First-principles data

Task: estimate the r2SCAN+rVV10//rev-vdW-DF2 result for SiF4 adsorbate on NiSi2(111), Si-terminated (remark: the same calculation in rev-vdW-DF2 missed its lab check).
Answer: adsorption energy, with more negative values meaning stronger binding -0.25 eV and ΔE_f (vs. HF(g), SiH4(g), H2(g)) -5.78 eV

Q: What does ωB97M-V without VV10//ωB97X-D3(BJ) give for gaseous MgF(NH2) (name: amidofluoromagnesium) (remark: not checked against measurements)?
A: The electronic contribution to the mean static polarizability is 4.61 Å^3.

Q: What does scalar-relativistic r2SCAN give for the Be + Ta system (two neutral atoms in free space) (lowest-energy state found, separate α and β spatial orbitals)?
A: The ⟨S²⟩(R = 0.15 Å) is 3.75, the ⟨S²⟩(R = 0.2 Å) is 3.75, the ⟨S²⟩(R = 0.25 Å) is 3.75, the ⟨S²⟩(R = 0.3 Å) is 3.75, the ⟨S²⟩(R = 0.35 Å) is 0.75 and the ⟨S²⟩(R = 0.4 Å) is 0.75.

Task: estimate the r2SCAN+rVV10 result for P21/c monoclinic Hf0.5Zr0.5O2 with 3.12% Gd and 3.12% Ga cation-site substitution and 1.56% compensating O-site vacancies (unstressed, disorder represented by a single Hf15Zr15GdGaO63 quasirandom cell) (remark: not checked against measurements).
Answer: isotropic aggregate bulk modulus, (K_V + K_R)/2 171 GPa and shear modulus G (VRH) 90 GPa

Q: What does r2SCAN+rVV10 give for a freestanding (100)-oriented HfO2 thin film 6 cation layers thick, cut from the ferroelectric orthorhombic Pca2_1 phase (polar along c, each face carrying 3 H2O per 25 Å² surface cell) (remark: not checked against measurements; some molecules are loosely bound and turn easily; sensitive to the arrangement of H)?
A: The mean bond length of oxygen with 3 cation neighbours on the face of lower vacuum level E_vac is 2.12 Å, the Bader charge averaged over O sites bound to 3 cations on the face of lower vacuum level is -1.33 e, the avg. bond length of OH bound to 1 cation (lower-E_vac face) is 2.12 Å, the mean net charge per OH from Bader analysis (bound to 1 cation, lower-vacuum-level face) is -0.68 e, the average bond length of 2-fold cation-coordinated OH at the termination with the lower vacuum level is 2.13 Å and the mean QTAIM charge of OH bonded to 2 cations at the surface with the lower vacuum energy level is -0.67 e.

Q: What does optB88-vdW//rev-vdW-DF2 give for CN adsorption on Si-terminated MnP-type RhSi(011), axes ordered b < a < c (remark: the same calculation in rev-vdW-DF2 missed its lab check)?
A: The ΔE_f (vs. CH4(g), NH3(g), H2(g)) is 2.31 eV.

Task: estimate the RPBE result for a regular Si-O bond near the interface of amorphous HfO2 on amorphous SiO2 (1.3 Å into the amorphous SiO2 from interface 1, total charge 0, reaction: Si-O + H2 → Si-H + H-O) (remark: one path at one site in one model; the products have a lower arrangement; not checked against measurements).
Answer: energy of the reaction-path end point relative to the neutral site and H2 at infinite separation 3.15 eV

Q: What does transition-state theory on optB88-vdW//r2SCAN+rVV10 give for the reaction N-H* + Ru(EtCp)(NC4H4) → N-Ru(EtCp)* + pyrrole (Ru(EtCp)(NC4H4) = (ethylcyclopentadienyl)(pyrrolyl)ruthenium) at a full inhibitor layer of acetic acid (bound by AcOH + NH2* → C2H3O2* + NH3; 4.3 per nm²) on a-Si3N4 surface bearing 4.3 NH2 groups and 4.3 NH groups per nm² (at a gas pressure of 10 Pa, in a 1.16 nm² simulation cell) (remark: not checked against measurements; its edge-sharing tetrahedra may be unusually reactive; one patch of a glass that a learned potential made; the slab has a lower form; with estimated vibrations)?
A: The activation energy for reaction out of the adsorbed state from the Arrhenius equation at 250 °C is 2.11 eV, the log10(k/s⁻¹) from the adsorbed state at 250 °C is -8.1, the log10 of the backward rate constant (s⁻¹) at 250 °C is 7.0, the E_a,des of the gaseous product at 250 °C (Arrhenius) is 1.07 eV, the decadic logarithm of the rate constant for release of the gaseous product from the surface in s⁻¹ at 250 °C is 8.4 and the log10 γ (γ = reaction probability per collision) at 250 °C is -17.0.

Task: estimate the a collision-limit estimate on ωB97M(2)//PBE0-D3(BJ) result for the gas-phase reaction [AlH2I]2 → 2 AlH2I (remark: not checked against measurements).
Answer: log₁₀ of the upper-bound high-pressure-limit rate coefficient in s⁻¹ at 200 °C 5.0, log₁₀ of the upper-bound high-pressure-limit rate coefficient in s⁻¹ at 300 °C 7.4 and log₁₀ of the upper-bound high-pressure-limit rate coefficient in s⁻¹ at 400 °C 9.1

Task: estimate the r2SCAN+rVV10 result for the etch step F2(g) → F (on a further Si and a further Si) + F (on its neighbour Si), with the surface's Si-Si parted (the first reaction of F2 near the Ge-Si dimer bond of (*Si)2(*SiF)GeF; Ge in place of the reacting Si atom) on F-terminated Si(100)-(2×1), one F per dimer atom (1.18 nm^2 surface supercell) (remark: this method missed its lab check on barriers; another bond may react more easily).
Answer: intrinsic barrier from the adsorbed state 0.05 eV, transition-state energy relative to the separated reactants -0.17 eV, energy barrier for the back reaction 5.75 eV and overall barrier height, max(E_j − E_i) for state j after state i 0.05 eV

Task: estimate the HSE06 ΔSCF on r2SCAN+rVV10 geometries result for a surface Ga atom (bonded to 3 O, and to Cl of the adsorbate; 1.2 Å below the adsorbate-free surface's top heavy atom) beside intact adsorbed TaCl5 on bare a-InGaZnO4 (adsorbed at a surface density of 0.86 × 10¹⁴ per cm²) (remark: its lab check passed, but had no case like this; one small patch, and a learned potential made the glass; partly dissociated, with a bond stretched by over 18%; a bond of the surface opens).
Answer: Ga 2p3/2 BE shift from the substrate signal 0.96 eV

Task: estimate the rev-vdW-DF2 result for SiH3SiH2 adsorbed on Mo(110).
Answer: net QTAIM charge on the adsorbate -0.47 e, Δφ on adsorption at 1.12 nm² per adsorbate -0.17 eV and highest adsorbate normal-mode frequency (harmonic approximation) 2168 cm⁻¹

Q: What does GGA-PBEsol give for a substitutional calcium impurity at the aluminum site (CaAl) in alpha-aluminum oxide in R-3c, No. 167 (in the q = -1 charge state)?
A: The on-site force constant of Ca along the softest direction is 12.9 eV/Å², the intermediate principal value of the onsite force-constant tensor Φ_ii of the calcium atom is 23.6 eV/Å² and the largest eigenvalue of the on-site force-constant matrix of Ca is 23.6 eV/Å².

Q: What does GGA-PBEsol give for polar orthorhombic (Pca21) HfO2 with Y on 6.25% of the cation sites and compensating vacancies on 1.56% of the O sites (biaxially strained (-3%) (111) film, one Hf30Y2O63 special quasi-random supercell, monodomain state, direction 1 the long axis and direction 3 the polar axis, with P measured from fluorite) (remark: not checked against measurements)?
A: The elastic stiffness coefficient c44 (Voigt notation) is 85 GPa, the elastic stiffness coefficient c55 (Voigt notation) is 85 GPa and the elastic stiffness coefficient c66 (Voigt notation) is 126 GPa.

Task: estimate the r2SCAN+rVV10 result for P21/c monoclinic ZrO2 with 6.25% Gd and 6.25% Sc cation-site substitution and 3.12% compensating O-site vacancies (unstressed, disorder represented by a single Zr28Gd2Sc2O62 quasirandom cell) (remark: not checked against measurements).
Answer: isotropic aggregate bulk modulus, (K_V + K_R)/2 181 GPa and shear modulus G (VRH) 84 GPa

Q: What does HSE06 on r2SCAN geometries give for an In atom (bonded to 5 O and 1 H; to 6 O without the defect; 2.25 Å from the defect) at an O vacancy holding two H (charge 0; as two H on metals; the missing O was bonded to 3 In and 1 Zn; nearest metals In at 2.0 Å, In at 2.2 Å, In at 2.3 Å, Zn at 3.1 Å and Ga at 3.6 Å) in a-InGaZnO (In:Ga:Zn = 2:1:1) (remark: such values missed their lab check, which had only other elements; a learned potential made the glass)?
A: The QCC C_Q for In-115 is 148 MHz.

Q: What does HSE06 on r2SCAN+rVV10 geometries give for polar orthorhombic (Pca21) Hf0.5Zr0.5O2 with Gd on 6.25% of the cation sites and compensating vacancies on 1.56% of the O sites (Hf15Zr15Gd2O63 SQS (one configuration), (001) film strained biaxially by -3%, collective polarization reversal, anions crossing the cation planes, Pbcm-mediated) (remark: 4f levels left out)?
A: The calculated electronic band gap (at the transition state) is 4.8 eV.

Q: What does LDA give for HfO2 (polar orthorhombic, Pca2_1) with Zr on 75% of cation sites, dopants filling adjacent cation planes in turn, the planes perpendicular to the orthorhombic c axis of the polar phase (uniform switching with interconversion of polar and spacer layers, Zr24Hf8O64 supercell, no external stress) (remark: not checked against measurements)?
A: The energy of the switched state relative to the initial state, with the dopant sites unchanged is 0.0 meV per formula unit and the spontaneous polarization P_s (half the switched charge along c) is 56.5 μC/cm2.

Task: estimate the r2SCAN+rVV10//rev-vdW-DF2 result for the copper dialuminide(110) surface in I4/mcm, No. 140 (outer planes as cut: Al2/Al/Cu2/Al at depths of 0.0/1.4/2.1/2.9 Å, axes: 6.0 × 6.0 × 4.9 Å) (remark: not checked against measurements).
Answer: work function φ 4.5 eV

Q: What does LAK give for an O vacancy in a stack of amorphous SiO2 between TaN(001) electrodes with 4.0 more O per nm² (8.0 Å from the electrode's outer plane at interface 2, in the amorphous SiO2, at a site bonded to 2 Si, 8.0×10¹³ per cm²) (remark: one site in one model; in the electrode's N vacancy, the O ends in a void beside the site; not checked against measurements)?
A: The energy change on transferring O from this site to an interstitial site within the gate metal (negative if favorable) is 3.27 eV and the E_scav(O), this site → pre-existing V_N in the electrode (negative = exothermic) is 3.59 eV.

Q: What does HSE give for polar orthorhombic (Pca21) Hf0.5Zr0.5O2 with Ni on 9.38% of the cation sites and compensating vacancies on 4.69% of the O sites (stress-free, one quasi-random Zr15Hf14Ni3O61 cell) (remark: not checked against measurements)?
A: The a is 5.219 Å, the b-axis length is 5.044 Å and the lattice constant c is 5.075 Å.

Task: estimate the PBEsol (partly with r2SCAN force constants) + T-matrix and Boltzmann transport result for an oxygen interstitial defect (O_i) in zinc-blende boron nitride (charge state -2, free-carrier scattering neglected, defect concentration 1 × 10²⁰ cm⁻³) (remark: the same calculation in r2SCAN missed its lab check on dopants that give free carriers; the defect's scattering is probably a little low).
Answer: average phonon-defect scattering rate at 3 THz due to force-constant changes only 0.96 ns⁻¹, average phonon-defect scattering rate at 4 THz due to force-constant changes only 3.2 ns⁻¹, average phonon-defect scattering rate at 6 THz due to force-constant changes only 19 ns⁻¹, average phonon-defect scattering rate at 8 THz due to force-constant changes only 68 ns⁻¹, average phonon-defect scattering rate at 12 THz due to force-constant changes only 290 ns⁻¹ and average phonon-defect scattering rate at 16 THz due to force-constant changes only 240 ns⁻¹

Task: estimate the PBEsol on r2SCAN geometries result for interstitial H at the coherent twin boundary on (111) in BP in F-43m (a rotation twin, charge +1) (remark: not checked against measurements).
Answer: minimum segregation energy over sites in the planar fault, for the side of the polar fault on which the defect has the lower energy, negative if bound to the fault -0.059 eV

Q: What does HSE give for a substitutional chromium impurity at the zinc site (CrZn) in zinc oxide (charge +2, spin 1, about C3v symmetry, nucleus: Zn with 4 O at 1.93 to 2.13 Å, 3.27 Å from the atom with the most spin, mean of 3 alike)?
A: The zinc-67 nuclear quadrupole coupling constant (NQCC) is 27.6 MHz, the EFG asymmetry (V_xx − V_yy)/V_zz is 0.12, the integrated spin magnetization in the atom's Voronoi volume is 0.003 electrons, the PAW-sphere s spin population of the atom is 0.001 electrons and the integrated p spin density inside the atomic PAW sphere is 0.002 electrons.